Formula & Case & Method & Remark & Bader charge of that N [e] \\
\hline
nitrogen substituting for oxygen in amorphous InGaZnO4 with a low density of 4.75 g/cm³ & total charge 0, r(N–Ga) = 1.87 Å, r(N–In) = 2.10 Å and 2.24 Å & r2SCAN & a learned potential made the glass & -1.12 \\
single N-for-O substitution in an amorphous oxide with cation composition In:Ga:Zn = 3:1:1 & defect of charge 0, nitrogen–indium bonds 2.12, 2.17 and 2.20 Å long & r2SCAN & a learned potential made the glass & -1.12 \\
N dopant at the O site of amorphous In-Ga-O with cation ratio In:Ga = 2:1 & charge 0, with N bonded to Ga at 1.92 Å, Ga at 1.92 Å, In at 2.37 Å, In at 2.49 Å & r2SCAN & a learned potential made the glass; a lower form of another sort isn't counted & -1.24 \\
N on O's site in amorphous In-Ga oxide (In:Ga = 1:1) & charge 0, with N bonded to Ga at 1.87 Å, Ga at 1.90 Å, In at 2.11 Å & r2SCAN & a learned potential made the glass & -1.18 \\
N dopant at the O site of amorphous In-Zn-O with cation ratio In:Zn = 2:1 & charge 0, with N bonded to Zn at 2.09 Å, In at 2.18 Å, In at 2.20 Å, In at 2.21 Å & r2SCAN & a learned potential made the glass & -1.22 \\